Calculated properties

## PbSnS2 (space group Pmc21)
r2SCAN+rVV10 results
ΔHf: -0.6 eV atom⁻¹

## Na2Te4O9 (space group P-1)
r2SCAN+rVV10 results
ΔHf: -1.4 eV atom⁻¹

## Li4Ni3Mn3W2O16 (010) (space group Cm)
r2SCAN meta-GGA results
E_ads of H2O (this calculation's functional): -0.83 eV
E_ads of NH3 (this calculation's functional): -1.17 eV
adsorption energy of H2O relative to that of NH3 using the run's exchange-correlation functional: 0.34 eV

## Mg2SeS (space group P-4m2)
HSE06 hybrid DFT results
calculated energy gap: 3.8 eV

## orthorhombic BaZn2As2 (100)
r2SCAN+rVV10 results
surface energy γ: 0.9 J/m²

## Ag4SiSe4 (space group I-4)
DD-RSH-CAM with spin-orbit coupling results
calculated energy gap: 1.4 eV

## spinel MnGa2O4
r2SCAN+U results
B0: 185 GPa

## Mg2ZrO4 (space group C2/m), interstitial Na
the study of a defect (r2SCAN, against HSE06's band edges, with one trapped carrier's self-interaction removed) results
defect formation enthalpy at mid-gap EF under the growth conditions most favourable to the defect: -1.41 eV
midgap interstitial formation energy E_form relative to the elemental phase: -1.52 eV

## CaLa2WO7 (space group P2_1/c)
r2SCAN+rVV10 results
shear modulus: 51 GPa
E: 131 GPa

## InSnO2 (space group R-3m), neutral Sn vacancy, Sn-rich
r2SCAN meta-GGA results
energy of formation: 1.1 eV

## Sn4(CO3)Br6·H2O (space group P2_1/m)
r2SCAN+rVV10 results
ΔHf: -1.0 eV atom⁻¹

## CuNiS2 (space group Cmc21)
r2SCAN+rVV10 results
elongation of the Wulff polyhedron: 1.11
ECS flatness: 1.207
average surface energy of the equilibrium crystal shape: 0.78 J/m²
ΔEf (5 nm particle): -0.271 eV atom⁻¹

## HfGa26As27 (space group F-43m)
r2SCAN meta-GGA results
B0: 71 GPa

## In18Mo2O30(SO6) (space group P-3)
HSE06 hybrid DFT results
calculated energy gap: 3.0 eV

## Sr3CaTi4O12 (space group Pm)
DD-r2SCANH with spin-orbit coupling results
calculated energy gap: 4.1 eV

## Sr2Nb2O7 (space group Cmc21)
r2SCAN meta-GGA results
hydrogenic donor binding energy: 18.4 meV
effective donor Bohr radius aD: 8.4 angstrom
static relative permittivity εr screening a point charge: 46.5

## BaCu2SnS4 (10-13) (space group P3_121)
r2SCAN+rVV10 results
remark: may be polar
surface energy γ: 0.7 J/m²

## In2Te3 (0001) (space group P-3m1)
r2SCAN+rVV10 results
workfunction: 5.6 eV

## In7SbSe20 (space group Cm)
G0W0 with spin-orbit coupling results
calculated energy gap: 1.5 eV

## Fe8Al (space group R-3)
r2SCAN meta-GGA results
total magnetic moment per atom: 2.2 μ_B/atom

## CaNi3Ga2 (space group P6/mmm)
RPBE results
remark: +1.28 eV and +2.03 eV on other faces
ΔE_H* − ΔE_S* (RPBE): 1.26 eV

## Ta2Nb5 (space group I4/mmm)
r2SCAN+rVV10 results
B0: 187 GPa

## Nb6Zn7 (11-20) (space group R-3m)
r2SCAN meta-GGA results
surface energy γ: 2.2 J/m²

## Ti2CuSi2 (space group C2/m)
r2SCAN meta-GGA results
shear modulus: 87 GPa
E: 220 GPa